First-principles data

According to HSE06 hybrid DFT, AgCuAsO₄ (I-4, no. 82) (strained +1.5% in shear between [100] and [001]) (remark: doubtful: it relaxed to a cell whose proportions differ from the given one's by over 8%) has a calculated electronic band gap of 2.76 eV.
At the r2SCAN meta-GGA level, MoSi2-type Ti₂Pd (-4.5% isotropic strain within the (100) plane) shows a calculated electronic band gap of 0.00 eV.
At the r²SCAN+SOC level, AgTl₄AlSe₈ (P-42m, no. 111) shows a calculated electronic band gap of 0.15 eV.
According to r2SCAN meta-GGA, NaNbF₆ (Fm-3m, no. 225) has a calculated electronic band gap of 6.09 eV.
According to HISS, Gd2In (P63/mmc) has a calculated electronic band gap of 0.00 eV.
According to DFT-LDA, wolframite-type ScTaO₄ has a calculated electronic band gap of 4.17 eV.
According to HSE12s, TiNbCu₃Al (Amm2, no. 38) has a calculated electronic band gap of 0.00 eV.
According to WC, SrCa₂As₂ (P-3m1, no. 164) (constrained to the SrCa₂P₂ lattice) has a calculated electronic band gap of 1.48 eV.
At the DFT (PBEsol) level, B₃N₂As (P3m1, no. 156) (under an applied pressure of 2 GPa) shows a calculated electronic band gap of 0.00 eV.
According to GW (G₀W₀@r²SCAN), Li2ScTlS2Se2 (P1) has a calculated electronic band gap of 3.06 eV.
At the r²SCAN+SOC level, Rb₆Te₂SeS (P3, no. 143) shows a calculated electronic band gap of 1.69 eV.
According to HSE06 hybrid DFT, Na₂AsPS₄ (P1, no. 1) (uniaxial strain ε = +1% along [001]) has a calculated electronic band gap of 2.38 eV.
According to r2SCAN meta-GGA, ZrV₃ (Fm-3m, no. 225) (constrained to the TiV₃ lattice) has a calculated electronic band gap of 0.00 eV.
According to HSE06 hybrid DFT, MgCdTe₂ (P-4m2, no. 115) (+1.2% isotropic strain within the (001) plane) has a calculated electronic band gap of 2.25 eV.
According to r²SCAN+SOC, MoNi₂Ru (P4/mmm, no. 123) has a calculated electronic band gap of 0.00 eV.
At the DFT (PBEsol) level, RhIn₂ (Cmc2₁, no. 36) (uniaxial strain ε = +1.5% along [001]) shows a calculated electronic band gap of 0.00 eV.